Computed values

r²SCAN run on NbMo2O6 (P42/mnm) finished: mass per unit volume = 6.11 g/cm^3, signed distance to the hull of all other phases (positive above) = 54 meV atom⁻¹, E_coh = 6.16 eV atom⁻¹
r²SCAN run on AlSiCN (Pmc2_1) finished: mass per unit volume = 3.24 g/cm^3, signed distance to the hull of all other phases (positive above) = 34 meV atom⁻¹, E_coh = 6.10 eV atom⁻¹
r2SCAN+rVV10 run on BeRh2Ge (Fm-3m) finished: mass per unit volume = 9.85 g/cm^3, signed distance to the hull of all other phases (positive above) = 45 meV atom⁻¹, E_coh = 5.49 eV atom⁻¹, N(EF) = 0.27 per eV per atom
r2SCAN+rVV10 run on Sr2Ge2Se5 (P21/c) finished: mass per unit volume = 4.98 g/cm^3, signed distance to the hull of all other phases (positive above) = -21 meV atom⁻¹, E_coh = 4.09 eV atom⁻¹ [experimental value: density = 4.992 g/cm³ (monoclinic, calculated from lattice parameters)]
r²SCAN run on GaMnGe (P4/nmm) finished: mass per unit volume = 6.73 g/cm^3, signed distance to the hull of all other phases (positive above) = 38 meV atom⁻¹, E_coh = 3.43 eV atom⁻¹, N(EF) = 0.43 per eV per atom
r²SCAN run on Pt5Co3 (Cmmm) finished: mass per unit volume = 17.07 g/cm^3, signed distance to the hull of all other phases (positive above) = 18 meV atom⁻¹, E_coh = 5.46 eV atom⁻¹, N(EF) = 0.62 per eV per atom
r²SCAN run on Cd8AuPd2 (Immm) finished: mass per unit volume = 10.20 g/cm^3, signed distance to the hull of all other phases (positive above) = 16 meV atom⁻¹, E_coh = 2.07 eV atom⁻¹, N(EF) = 0.26 per eV per atom
r²SCAN run on Pd4S (P-42_1c) finished: mass per unit volume = 10.20 g/cm^3, signed distance to the hull of all other phases (positive above) = -2 meV atom⁻¹, E_coh = 4.09 eV atom⁻¹, N(EF) = 0.49 per eV per atom [experimental value: density = 10.27 g/cm³ (single crystal, 298 K)]
r²SCAN run on CdP4 (P2_1/c) finished: mass per unit volume = 3.79 g/cm^3, E_coh = 3.06 eV atom⁻¹ [experimental value: density = 3.9 g/cm³ (monoclinic)]
r2SCAN+rVV10 run on SbPS4 (P-1) finished: mass per unit volume = 3.03 g/cm^3, signed distance to the hull of all other phases (positive above) = -63 meV atom⁻¹, E_coh = 3.43 eV atom⁻¹
r²SCAN run on SrIr2O6 (P-31m) finished: mass per unit volume = 7.46 g/cm^3, signed distance to the hull of all other phases (positive above) = 11 meV atom⁻¹, E_coh = 5.06 eV atom⁻¹
r²SCAN run on Al5C3N (P6_3/mmc) finished: mass per unit volume = 3.08 g/cm^3, signed distance to the hull of all other phases (positive above) = 47 meV atom⁻¹, E_coh = 5.55 eV atom⁻¹ [experimental value: Al5C3N (P63mc): density = 3.039 g/cm³ (X-ray density, X-ray diffraction)]
r²SCAN run on V3LaO9 (C222_1) finished: mass per unit volume = 3.44 g/cm^3, signed distance to the hull of all other phases (positive above) = 28 meV atom⁻¹, E_coh = 6.15 eV atom⁻¹
r2SCAN+rVV10 run on InAl4Sb5 (Imm2) finished: mass per unit volume = 4.57 g/cm^3, signed distance to the hull of all other phases (positive above) = 3 meV atom⁻¹, E_coh = 3.39 eV atom⁻¹
r²SCAN run on Na2O (Fm-3m) finished: mass per unit volume = 2.48 g/cm^3, signed distance to the hull of all other phases (positive above) = -383 meV atom⁻¹, E_coh = 3.02 eV atom⁻¹ [experimental value: density = 2.39 g/cm³ (298 K), cohesive energy = 210.8 kcal/mol (antifluorite)]
r²SCAN run on Ga-1212 (GaCu2YSr2O7) finished: mass per unit volume = 5.67 g/cm^3, signed distance to the hull of all other phases (positive above) = -1 meV atom⁻¹, E_coh = 5.31 eV atom⁻¹ [experimental value: density = 5.678 g/cm³ (single crystal, 153 K, X-ray density, single-crystal X-ray diffraction)]